Computed values

SCAN+rVV10 gives ZrSn2S3Se3 (space group P3m1, No. 156) (+1.5% axial strain along [11-20] at fixed cross-section) a theoretical lowest direct bandgap of 1.481 eV.

DFT (r2SCAN) gives AgTlGeF6 (space group P312, No. 149) an electron band mass of 0.62 m0.

hybrid DFT (HSE06) gives Co3Ni (space group Pm-3m, No. 221) (4.5 GPa) a lowest optical phonon frequency at Γ (imaginary shown as negative) of 199.6 cm⁻¹.

DFT (r2SCAN) gives PbGe3 (space group I-42d, No. 122) (lattice parameters set to SnGe3 values) a lowest optical phonon frequency at Γ (imaginary shown as negative) of 41.71 cm⁻¹.

WC gives MoPdGa (space group P-6m2) (remark: doubtful: the cell isn't fully relaxed) an electronic density of states near the Fermi level (within about 0.2 eV) of 0.804 states/eV per atom and a Fermi-surface average of v_F of 4.048 10⁵ m/s.

hybrid DFT (HSE06) gives EuCo2P2 (space group I4/mmm, No. 139) a heat of formation of -0.76 eV/atom.

DFT-PBEsol gives fluorite-type CoSi2 (space group Fm-3m) (+3% biaxial strain in the (110) plane, other dimensions held) an electronic density of states near the Fermi level (within about 0.2 eV) of 0.375 states/eV per atom, a Fermi-surface average of v_F of 6.961 10⁵ m/s, a free-carrier plasma energy averaged over all directions of 6.181 eV, a bulk resistivity × MFP, directional mean of 9.542 10⁻¹⁶ Ω m², an energy relative to the unstrained structure of 28.87 meV atom⁻¹ and an average in-plane stress (σ_xx + σ_yy)/2 (tensile > 0) of 11.38 GPa. Measurements on unstrained CoSi2 (Fm-3m) find a plasma energy of 5.8 eV (optical).

ωB97X gives KIn2F7 (space group Cmmm, No. 65) a theoretical electronic band gap of 11.21 eV.

DFT-PBEsol gives Mg5SSe4 (space group I4/mmm, No. 139) a lowest optical phonon frequency at Γ (imaginary shown as negative) of 63.95 cm⁻¹.

OFR2 gives RuIr (space group P-6m2, No. 187) an electronic density of states near the Fermi level (within about 0.2 eV) of 0.894 states/eV per atom, a Fermi-surface average of v_F of 5.488 10⁵ m/s, a free-carrier plasma energy averaged over all directions of 8.112 eV, an unscreened plasma energy in the basal plane of 8.170 eV, a Drude ħω_p (c-axis component) of 7.995 eV and a bulk resistivity × MFP, directional mean of 4.970 10⁻¹⁶ Ω m².

DFT (LDA) gives CaAs2 (space group P2_1/m, No. 11) (remark: doubtful: it includes the strain energy of another functional's geometry) a heat of formation of -0.79 eV/atom.

rVV10 gives Sn2Ge3SeTe4 (space group R3m) (-2.4% biaxial strain in the (11-20) plane, other dimensions held) an energy relative to the unstrained structure of 9.546 meV atom⁻¹ and an average in-plane stress (σ_xx + σ_yy)/2 (tensile > 0) of -2.258 GPa.